Computed values

Within vdW-DF-C09, a (100)-oriented Co₂AgCu₄ surface (space group C2/m) (10.5-Å-thick slab) (remark: doubtful: it includes the strain energy of another functional's geometry) is found to have a surface energy of 2.5 J/m².
Within LDA, a (100)-oriented GeSiO₄ surface (space group P-42₁m) (8.6-Å-thick slab) (remark: doubtful: it includes the strain energy of another functional's geometry) is found to have a surface energy of 1.5 J/m².
a (0001)-oriented ScHf₃ surface (space group P6₃/mmc) (10.1-Å-thick slab) was studied in revPBE (remark: doubtful: it includes the strain energy of another functional's geometry), where its surface energy equals 1.6 J/m².
a (110)-oriented CsCl-type cesium iodide surface (space group Pm-3m) (12.7-Å-thick slab) was studied in PBE (remark: doubtful: it includes the strain energy of another functional's geometry), where its surface energy equals 0.1 J/m².